Computed values

According to r²SCAN, NaSrSb (F4̄3m, no. 216) has a largest coupling of a shear thickness vibration of 3.5 %, a largest transverse coefficient e31,f of a clamped film of 0.24 C/m² and a largest harvesting figure e31,f²/ε of 0.7 GPa.
At the r²SCAN level, LaPtSb (F4̄3m, no. 216) shows a largest coupling of a shear thickness vibration of 1.4 %, a largest transverse coefficient e31,f of a clamped film of 0.37 C/m² and a largest harvesting figure e31,f²/ε of 0.7 GPa.